DFT results

formula & system & functional & average nearest-neighbor distance ⟨dNN⟩ [angstrom] & height difference between the highest and lowest nuclei in the film [angstrom] & minimum atomic pair distance r_min [angstrom] \\
\hline
MnP-type nickel monosilicide(001) & 11.0 Å thin film & PBEsol & 2.260 & 9.572 & 2.223 \\